DFT results

Task: estimate the r2SCAN on PBEsol geometries result for Sc_Ta at the 71° mixed 1/2⟨111⟩ dislocation in cubic Ta (space group Im-3m) (slip vector 1/2⟨111⟩ on (110), line sense along ⟨111⟩, one defect per 8.5 Å of dislocation length) (remark: this method missed its lab check).
Answer: E_b to the dislocation, positive if attractive 0.58 eV